Calculated properties

| Formula | Symmetry | Functional | Result |
|---|---|---|---|
| monoclinic holmium chromate (HoCrO4) | P21/c | DFT-r2SCAN | mass density 6.47 g/cc; energy above the lowest-energy combination of other phases 64 meV/atom |
| tetragonal LiMnOs3 | P4/nmm | DFT-r2SCAN | mass density 13.93 g/cc; energy above the lowest-energy combination of other phases 133 meV/atom; E_coh 5.74 eV/atom; N(E_F) 0.71 per eV per atom |